We ran DFT-PBEsol on W at the Σ5 symmetric tilt grain boundary on the (310) plane with [001] tilt axis in fcc Cu (0.81 nm² per solute atom) (remark: the same calculation in r2SCAN missed its lab check) and found that its E_seg,min (from a bulk Cu substitutional site, negative if bound) is -0.72 eV.